First-principles data

Q: What does HSE06 give for LaRh3Ga2 (space group P6/mmm)?
A: The density of states within about 0.4 eV of the Fermi energy is 0.392 states/eV per atom.

Q: What does vdW-DF3-opt1 give for hexagonal Zr2V3Pt (space group P63/mmc)?
A: The density of states within about 0.4 eV of the Fermi energy is 1.060 states/eV per atom.

Q: What does HISS give for a neutral native Ca interstitial (Ca_i) in orthorhombic Ca2Ni2GaC (space group Immm) (24-atom cell)?
A: The density of states within about 0.4 eV of the Fermi energy is 0.270 states/eV per atom.

Q: What does LDA give for substitutional C on the B site (C_B) in tetragonal LaRu2In2B (space group P4/mmm) (1 in 4)?
A: The density of states within about 0.4 eV of the Fermi energy is 0.428 states/eV per atom.

Q: What does HSE06 give for monoclinic La5Sn2O12 (space group C2/m)?
A: The density of states within about 0.4 eV of the Fermi energy is 0.699 states/eV per atom.

Q: What does rev-vdW-DF2 give for Zr4Ni3PdBi4 (space group Fmm2)?
A: The density of states within about 0.4 eV of the Fermi energy is 0.714 states/eV per atom.

Q: What does PBEsol give for trigonal Ir3Rh5Co8 (space group P3m1)?
A: The density of states within about 0.4 eV of the Fermi energy is 1.184 states/eV per atom, the DOS spin polarization near EF is -21.07 % and the maximum local spin moment is 1.813 μB.

Q: What does HSE06 give for substitutional Rh on the In site (Rh_In) in B2 PdIn (6.25% Rh)?
A: The density of states within about 0.4 eV of the Fermi energy is 0.265 states/eV per atom.

Q: What does LDA give for a neutral vacancy on the Ge sublattice (V_Ge) in trigonal Ti6GeSi2 (space group P31m) (54-atom cell)?
A: The density of states within about 0.4 eV of the Fermi energy is 0.813 states/eV per atom.

Q: What does optB86b-vdW give for Nb substituting for Ti (site 2 of 3) in MgTi5Ni6 (space group C2/m) (1 in 10)?
A: The density of states within about 0.4 eV of the Fermi energy is 0.956 states/eV per atom.

Q: What does AM05 give for triclinic IrRh2Al8 (space group P1)?
A: The density of states within about 0.4 eV of the Fermi energy is 0.340 states/eV per atom.

Q: What does r²SCAN give for a neutral vacancy on the Cr sublattice (V_Cr) in tetragonal Cr2Pd9Sb (space group P4/mmm) (24-atom cell)?
A: The density of states within about 0.4 eV of the Fermi energy is 0.953 states/eV per atom, the DOS spin polarization near EF is 35.18 %, the net magnetic moment of the simulation cell (spin only) is 8.606 μB and the maximum local spin moment is 3.462 μB.

Task: estimate the r²SCAN+SOC result for Na substituting for Sr in BaSr2Pd (space group Cmcm) (1 in 12).
Answer: density of states within about 0.4 eV of the Fermi energy 0.668 states/eV per atom

Q: What does HISS give for Hf5TiN6 (space group R32)?
A: The density of states within about 0.4 eV of the Fermi energy is 0.211 states/eV per atom.

Q: What does rMS-RPBEl give for a neutral Ti-on-Ta antisite defect (Ti_Ta) (site 1 of 2) in rhombohedral TiTaC (space group R3m) (24-atom cell)?
A: The density of states within about 0.4 eV of the Fermi energy is 0.624 states/eV per atom.

Q: What does HSE06 give for substitutional Se on the Te site (Se_Te) (4-fold site) in monoclinic MoSn3S4Te4 (space group Cm) (1 in 8) (remark: doubtful: the cells may differ in a second way, such as a distortion that only some of them made, so their differences needn't come from the stated change)?
A: The density of states within about 0.4 eV of the Fermi energy is 0.149 states/eV per atom.

Q: What does r²SCAN give for trigonal NbVP (space group P31m)?
A: The density of states within about 0.4 eV of the Fermi energy is 0.606 states/eV per atom.

Task: estimate the sX-LDA result for trigonal IrSn (space group P-3m1).
Answer: density of states within about 0.4 eV of the Fermi energy 0.320 states/eV per atom

Q: What does PBEsol give for U2SbAsSe2 (space group P21/m)?
A: The density of states within about 0.4 eV of the Fermi energy is 1.833 states/eV per atom, the DOS spin polarization near EF is 81.27 % and the maximum local spin moment is 2.119 μB.

Q: What does PBEsol give for substitutional Zn on the Ni site (Zn_Ni) (site 1 of 5) in orthorhombic Fe5Pt4Ni7 (space group Pmmm) (14.3% Zn)?
A: The density of states within about 0.4 eV of the Fermi energy is 0.893 states/eV per atom, the DOS spin polarization near EF is -49.77 %, the net magnetic moment of the simulation cell (spin only) is 19.39 μB and the maximum local spin moment is 2.989 μB.

Task: estimate the r²SCAN result for a neutral vacancy on the Sn sublattice (V_Sn) (next to 6 Ag, 2 In and 4 Sn) in orthorhombic Au2Ag7InSn2 (space group Amm2) (36-atom cell) (remark: doubtful).
Answer: density of states within about 0.4 eV of the Fermi energy 0.234 states/eV per atom

Task: estimate the BEEF-vdW result for tetragonal Ru2NiCuAl2 (space group P4mm).
Answer: density of states within about 0.4 eV of the Fermi energy 0.905 states/eV per atom

Task: estimate the HSE12 result for PdNiGa (space group P4/nmm).
Answer: density of states within about 0.4 eV of the Fermi energy 0.333 states/eV per atom

Task: estimate the r²SCAN result for orthorhombic Pd3Ni3Sn2 (space group Pmmm).
Answer: density of states within about 0.4 eV of the Fermi energy 0.684 states/eV per atom